Calculated properties

monoclinic HgCd$_4$S$_3$Te$_2$ (space group Cm), (010) surface plane, 4.3-Å-thick slab by HSE06 -> ionisation energy 6.14 eV
orthorhombic VHfO$_4$ (space group Pmmm), (100) surface plane, 7.7-Å-thick slab by HSE06 -> ionisation energy 5.57 eV
monoclinic CsCl$_2$ (space group C2/m), (010) surface plane, 4.7-Å-thick slab by HLE16 -> ionisation energy 7.60 eV
rhombohedral ordered CdS$_{0.75}$Te$_{0.25}$ (space group R3m), (11$\bar{2}$0) surface plane, 8.5-Å-thick slab by SG4 -> ionisation energy 5.49 eV